Simulation summary

Crystal & Symmetry & Case & Method & E_surf [J m-2] \\
\hline
Ca4Ga6O12(O2) & Fmm2 & (311) slab & r²SCAN & 1.12 \\
LiCu3S2 & Pn-3m & (211) slab & r²SCAN & 0.35 \\
AlTe & P2/m & (001) slab & r2SCAN+rVV10 & 0.11 \\
InBN2 & I-42d & (102) slab & r²SCAN & 1.29 \\